DFT results

Ni(001) in contact with ZrO2(101) (tetragonal zirconia structure) was studied in r²SCAN+rVV10 with HSE06 band edges, where its electron barrier equals 1.81 eV. Measurements on Ni on ZrO2 (cubic) find a Schottky barrier for electrons of 2.04 eV (single crystal, (001) face, yttria-stabilised, about 0.5 monolayer Al at interface, from gap 5.80 eV minus hole barrier, XPS).
Within r²SCAN+rVV10 with HSE06 band edges, a Fd-3m HfMo2(100)/I4_1/amd TiO2(112) Schottky contact (remark: this method failed a lab check: a barrier's change between two metals on one substrate) is found to have an electron barrier of 0.143 eV and a hole barrier of 3.45 eV.
Within r²SCAN+rVV10 with HSE06 band edges, the monolayer α-In2Se3 (tetrahedral In down)/ZrTe2 interface (remark: this method failed a lab check: a barrier's change between two contacts, against spectra) is found to have an electron barrier of 1.04 eV and a hole barrier of 0.499 eV.
Within r²SCAN+rVV10 with HSE06 band edges, a Fm-3m CoSi2(111)/P-3m1 TiS2(0001) Schottky contact (remark: this method failed a lab check: a barrier's change between two metals on one substrate) is found to have an electron barrier of 0.236 eV and a hole barrier of 0.379 eV.
a Pm-3n V3Sn(100)/Pnma GeS(001) Schottky contact was studied in r²SCAN+rVV10 with HSE06 band edges (remark: this method failed a lab check: a barrier's change between two metals on one substrate), where its electron barrier equals 1.27 eV and its hole barrier equals 0.416 eV.
a Fm-3m Al(110)/F-43m ScPtSb(110) Schottky contact, fit 2 was studied in r²SCAN+rVV10 with HSE06 band edges (remark: this method failed a lab check: a barrier's change between two metals on one substrate), where its electron barrier equals 0.722 eV and its hole barrier equals 0.0546 eV.
a Pm-3m Sr3SnO(100)/Fm-3m CsF(100) Schottky contact, fit 2 was studied in r²SCAN+rVV10 with HSE06 band edges (remark: this method failed a lab check: a barrier's change between two metals on one substrate), where its electron barrier equals 1.60 eV and its hole barrier equals 5.75 eV.
an I4/mmm ZrAl3(001)/P2_13 FeSi(100) Schottky contact was studied in r²SCAN+rVV10 with HSE06 band edges (remark: this method failed a lab check: a barrier's change between two metals on one substrate), where its electron barrier equals 0.796 eV and its hole barrier equals 0.660 eV.
P63/mmc Hf(0001) on P63mc GaN(11-20), fit 4 was studied in r²SCAN+rVV10 with HSE06 band edges (remark: this method failed a lab check: a barrier's change between two metals on one substrate), where its electron barrier equals 0.558 eV and its hole barrier equals 2.64 eV.
Within r²SCAN+rVV10 with HSE06 band edges, an Im-3m Cr(100)/Fm-3m LiBr(100) Schottky contact (remark: this method failed a lab check: a barrier's change between two metals on one substrate) is found to have an electron barrier of 1.81 eV and a hole barrier of 4.32 eV.
Within r²SCAN+rVV10 with HSE06 band edges, a Pm-3m TbHg(100)/I4/mcm BaTe2(101) Schottky contact (remark: this method failed a lab check: a barrier's change between two metals on one substrate; 4f levels left out) is found to have an electron barrier of 0.187 eV and a hole barrier of 0.893 eV.
an Im-3m Ta(100)/Fm-3m SrO(100) Schottky contact was studied in r²SCAN+rVV10 with HSE06 band edges (remark: this method failed a lab check: a barrier's change between two metals on one substrate), where its electron barrier equals 0.426 eV and its hole barrier equals 4.35 eV.
amorphous Sr0.8Mg0.2O1 on GaN was studied in r²SCAN with hybrid band edges (remark: a learned potential made the glass; this method failed a lab check: barrier for electrons), where its electron barrier equals 1.20 eV.
Within r²SCAN with HSE06 band edges, the Au/CdTe(110) metal-semiconductor junction (remark: this method failed a lab check: a barrier's change between two contacts on one III–V crystal; this method failed a lab check: a barrier's change between two nitrides or other such compounds on Si or Ge) is found to have an electron barrier of 0.315 eV and a hole barrier of 0.928 eV. In experiments on Au on CdTe, the Schottky barrier for electrons is 0.71 eV (300 K, vacuum cleaved, C-V) and the Schottky barrier for holes is 0.68 eV (interface Fermi level above valence-band maximum).
a Fm-3m Ag(100)/P4/nmm SnO(001) Schottky contact was studied in r²SCAN+rVV10 with HSE06 band edges (remark: this method failed a lab check: a barrier's change between two metals on one substrate), where its electron barrier equals -0.235 eV and its hole barrier equals 0.478 eV.
a Fm-3m TiC(100)/P2_1/c Ba3As14(001) Schottky contact was studied in r²SCAN+rVV10 with HSE06 band edges (remark: this method failed a lab check: a barrier's change between two metals on one substrate), where its electron barrier equals 0.514 eV and its hole barrier equals 1.24 eV.
Within r²SCAN+rVV10 with HSE06 band edges, a P4_2/mnm IrO2(100)/F-43m SiC(110) Schottky contact (remark: this method failed a lab check: a barrier's change between two metals on one substrate) is found to have an electron barrier of 1.28 eV and a hole barrier of 0.940 eV. In the lab, IrO2 on SiC (4H) shows a Schottky barrier for electrons of 1.64 eV (298 K, as-deposited contact, zero-bias apparent barrier, I-V).
Fm-3m Rh(100) on C2/c BiVO4(010) was studied in r²SCAN+rVV10 with HSE06 band edges (remark: this method failed a lab check: a barrier's change between two metals on one substrate), where its electron barrier equals 0.870 eV and its hole barrier equals 2.27 eV.
Within r²SCAN+rVV10 with HSE06 band edges, I41/amd Sn(110) on I4/mmm Ba2SnO4(001) (remark: this method failed a lab check: a barrier's change between two metals on one substrate) is found to have an electron barrier of 0.869 eV and a hole barrier of 3.55 eV.
P63/mmc CrSb(0001) on P63mc AlN(11-20) was studied in r²SCAN+rVV10 with HSE06 band edges (remark: this method failed a lab check: a barrier's change between two metals on one substrate), where its electron barrier equals 2.65 eV and its hole barrier equals 3.00 eV.
Within r²SCAN+rVV10 with HSE06 band edges, a P6_3/mmc Ti2AlN(10-10)/Pnma GeS(100) Schottky contact (remark: this method failed a lab check: a barrier's change between two metals on one substrate) is found to have an electron barrier of 0.466 eV and a hole barrier of 1.22 eV.
Within r²SCAN+rVV10 with HSE06 band edges, a Pm-3m HoRh(111)/I4_1/amd Mg2NF(100) Schottky contact, fit 2 (remark: this method failed a lab check: a barrier's change between two metals on one substrate; 4f levels left out) is found to have an electron barrier of 1.19 eV and a hole barrier of 2.48 eV.
Within r²SCAN+rVV10 with HSE06 band edges, a P6_3/mmc Dy(10-10)/P2_1/c La2Si2O7(001) Schottky contact (remark: this method failed a lab check: a barrier's change between two metals on one substrate; 4f levels left out) is found to have an electron barrier of 1.95 eV and a hole barrier of 5.00 eV.
Within r²SCAN+rVV10 with HSE06 band edges, a Fm-3m PaN(111)/R-3m NaRhO2(0001) Schottky contact (remark: this method failed a lab check: a barrier's change between two metals on one substrate) is found to have an electron barrier of 2.09 eV and a hole barrier of 1.16 eV.